{"formula": "AlGa4NP4", "sg": "P1", "case": "-1.6% biaxial strain in the (001) plane", "xc": "PET-OMAD-S (machine-learned potential)", "strain energy per atom [meV per atom]": 5.005, "mean in-plane normal stress in the tension-positive convention [GPa]": -2.814}
{"formula": "SnClI", "sg": "Pnma", "case": "-1% uniaxial strain along [010]", "xc": "rev-vdW-DF2", "strain energy per atom [meV per atom]": 0.246, "uniaxial tensile stress (negative in compression) [GPa]": -0.256}
{"formula": "GeSi5", "sg": "C222", "case": "+3% biaxial strain in the (001) plane, other dimensions held", "xc": "SG4", "strain energy per atom [meV per atom]": 22.67, "mean in-plane normal stress in the tension-positive convention [GPa]": 5.658}
{"formula": "rock-salt indium phosphide", "case": "-0.5% biaxial strain in the (001) plane", "xc": "GFN1-xTB (tight binding)", "strain energy per atom [meV per atom]": 0.811, "mean in-plane normal stress in the tension-positive convention [GPa]": -1.423}
{"formula": "Cd5Zn2Se7", "sg": "R3m", "case": "+1.5% biaxial strain in the (0001) plane, other dimensions held", "xc": "Stillinger-Weber (force field)", "strain energy per atom [meV per atom]": 5.169, "mean in-plane normal stress in the tension-positive convention [GPa]": 2.063}
{"formula": "rock-salt SnTe", "sg": "Fm-3m", "case": "+1% uniaxial strain along [111]", "xc": "TM", "strain energy per atom [meV per atom]": 0.282, "uniaxial tensile stress (negative in compression) [GPa]": 0.389}
{"formula": "Pb3SSe2", "sg": "P-3m1", "case": "+1.5% biaxial strain in the (0001) plane, other dimensions held", "xc": "PET-MAD-S 1.6 (machine-learned potential)", "strain energy per atom [meV per atom]": 4.286, "mean in-plane normal stress in the tension-positive convention [GPa]": 1.552}
{"formula": "Pb3CdSe4", "sg": "P4/mmm", "case": "+2% biaxial strain in the (100) plane", "xc": "DFT (PBEsol)", "strain energy per atom [meV per atom]": 6.213, "mean in-plane normal stress in the tension-positive convention [GPa]": 1.856}
{"formula": "Y4Co3Zn", "sg": "Pmm2", "case": "+0.5% biaxial strain in the (010) plane", "xc": "MACE-MPA-0 (machine-learned potential)", "strain energy per atom [meV per atom]": 0.192, "mean in-plane normal stress in the tension-positive convention [GPa]": 0.294}
{"formula": "magnesium boron nitride (Mg3BN3)", "sg": "P4/mmm", "case": "-1% biaxial strain in the (001) plane", "xc": "MACE-MPA-0 (machine-learned potential)", "strain energy per atom [meV per atom]": 1.375, "mean in-plane normal stress in the tension-positive convention [GPa]": -2.059}
{"formula": "AgPSe", "sg": "Pnma", "case": "+0.8% biaxial strain in the (001) plane", "xc": "MACE-MPA-0 (machine-learned potential)", "strain energy per atom [meV per atom]": 0.423, "mean in-plane normal stress in the tension-positive convention [GPa]": 0.360}
{"formula": "TiIr", "sg": "P4/mmm", "case": "-2.4% uniaxial strain along [001]", "xc": "OFR2", "remark": "doubtful", "strain energy per atom [meV per atom]": 6.497}
{"formula": "Co4Ru5", "sg": "I4/mmm", "case": "+2% uniaxial strain along [110], other dimensions held", "xc": "PET-MAD-S 1.6 (machine-learned potential)", "strain energy per atom [meV per atom]": 6.037, "uniaxial tensile stress (negative in compression) [GPa]": 7.950}
{"formula": "SiO2", "sg": "P212121", "case": "+1% biaxial strain in the (001) plane", "xc": "Tersoff (force field)", "strain energy per atom [meV per atom]": 0.667, "mean in-plane normal stress in the tension-positive convention [GPa]": 0.700}
{"formula": "Nb3Ru", "sg": "Cmcm", "case": "+2% biaxial strain in the (001) plane", "xc": "PET-OMAD-S (machine-learned potential)", "strain energy per atom [meV per atom]": 10.02, "mean in-plane normal stress in the tension-positive convention [GPa]": 4.831}
{"formula": "Sr2CaRuO6", "sg": "I4/m", "case": "-0.8% biaxial strain in the (001) plane", "xc": "MACE-MPA-0 (machine-learned potential)", "strain energy per atom [meV per atom]": 1.121, "mean in-plane normal stress in the tension-positive convention [GPa]": -1.604}
{"formula": "TiSn2S2Te2Se2", "sg": "C2/m", "case": "-1% biaxial strain in the (100) plane", "xc": "r²SCAN+D3(BJ)", "strain energy per atom [meV per atom]": 0.933, "mean in-plane normal stress in the tension-positive convention [GPa]": -0.501}
{"formula": "Na5H4F", "sg": "R-3m", "case": "+1% biaxial strain in the (0001) plane", "xc": "PET-MAD-S 1.6 (machine-learned potential)", "strain energy per atom [meV per atom]": 0.501, "mean in-plane normal stress in the tension-positive convention [GPa]": 0.596}
{"formula": "Mg4ZnS5", "sg": "R3m", "case": "-0.75% uniaxial strain along [11-20]", "xc": "SevenNet-l3i5 (machine-learned potential)", "strain energy per atom [meV per atom]": 0.239, "uniaxial tensile stress (negative in compression) [GPa]": -0.455}
{"formula": "CuAu-type NiPt", "case": "+1.5% shear strain between [001] and [100]", "xc": "MEAM (force field)", "strain energy per atom [meV per atom]": 0.998, "shearing stress (τ) [GPa]": 1.641}
{"formula": "Ag12In3Bi", "sg": "Im-3m", "case": "-2.4% uniaxial strain along [001]", "xc": "PET-OMAD-S (machine-learned potential)", "strain energy per atom [meV per atom]": 0.994, "uniaxial tensile stress (negative in compression) [GPa]": -0.651}
{"formula": "LaLi3Al2", "sg": "P6/mmm", "case": "+1% uniaxial strain along [11-20]", "xc": "DFT (PBEsol)", "strain energy per atom [meV per atom]": -1.018, "uniaxial tensile stress (negative in compression) [GPa]": -1.359}
{"formula": "In2BSbAs2", "sg": "Imm2", "case": "-0.5% uniaxial strain along [100]", "xc": "PET-MAD-S 1.6 (machine-learned potential)", "strain energy per atom [meV per atom]": 0.208, "uniaxial tensile stress (negative in compression) [GPa]": -0.384}
{"formula": "CrB-type manganese monoboride", "case": "+3% biaxial strain in the (001) plane, other dimensions held", "xc": "r2SCAN meta-GGA", "remark": "doubtful", "strain energy per atom [meV per atom]": 22.35, "mean in-plane normal stress in the tension-positive convention [GPa]": 12.82}
{"formula": "D024 TiPt3", "case": "+2% biaxial strain in the (0001) plane", "xc": "r2SCAN meta-GGA", "strain energy per atom [meV per atom]": 15.84, "mean in-plane normal stress in the tension-positive convention [GPa]": 8.319}
{"formula": "CdPb4Se5", "sg": "I4/mmm", "case": "+2% biaxial strain in the (110) plane", "xc": "GFN1-xTB (tight binding)", "strain energy per atom [meV per atom]": 11.10, "mean in-plane normal stress in the tension-positive convention [GPa]": 3.127}
{"formula": "C6H8N10O10", "sg": "P-1", "case": "+1.6% biaxial strain in the (010) plane, other dimensions held", "xc": "rVV10", "strain energy per atom [meV per atom]": 0.986, "mean in-plane normal stress in the tension-positive convention [GPa]": 0.985}
{"formula": "SrCaMg4Al4N8", "sg": "P1", "case": "+0.75% biaxial strain in the (001) plane", "xc": "SevenNet-l3i5+D3(BJ) (machine-learned potential)", "strain energy per atom [meV per atom]": 1.025, "mean in-plane normal stress in the tension-positive convention [GPa]": 1.792}
{"formula": "GeAsSe", "sg": "Pnna", "case": "+2.25% biaxial strain in the (001) plane", "xc": "PET-MAD-S 1.6+D3(BJ) (machine-learned potential)", "strain energy per atom [meV per atom]": 6.879, "mean in-plane normal stress in the tension-positive convention [GPa]": 1.859}
{"formula": "Ca2HfBiO6", "sg": "R3", "case": "+3% uniaxial strain along [1-100], other dimensions held", "xc": "MACE-MPA-0 (machine-learned potential)", "strain energy per atom [meV per atom]": 8.657, "uniaxial tensile stress (negative in compression) [GPa]": 6.260}
{"formula": "ScInPbCl6", "sg": "P312", "case": "+1.5% uniaxial strain along [0001]", "xc": "OFR2", "strain energy per atom [meV per atom]": 0.489, "uniaxial tensile stress (negative in compression) [GPa]": 0.161}
{"formula": "TiNb2Mo3", "sg": "Cmmm", "case": "+0.75% biaxial strain in the (010) plane", "xc": "PET-MAD-S 1.6 (machine-learned potential)", "strain energy per atom [meV per atom]": 1.093, "mean in-plane normal stress in the tension-positive convention [GPa]": 1.422}